Calculated properties

With a mean-field microkinetic model on RPBE//rev-vdW-DF2 (worse than guessing on published processes), we obtain for thermal ALD of Ru on Ru(0001) from Ru(hfac)2(CO)2, then HI, then H2 (doses: 10 Pa for 2 s then 100 Pa for 10 s then 100 Pa for 10 s, with 5 s purges, hfac: hexafluoroacetylacetonate) (remark: this model missed its lab check; the model has no sink for the precursor's carbon, so any that stays limits growth; no growth of Ru; that may be false, as this functional puts deposition too far uphill) a net Ru growth per cycle (100 °C) of 0.00 atoms/nm², a net Ru growth per cycle (200 °C) of 0.00 atoms/nm², a net Ru growth per cycle (300 °C) of 0.00 atoms/nm² and a net Ru growth per cycle (400 °C) of 0.00 atoms/nm².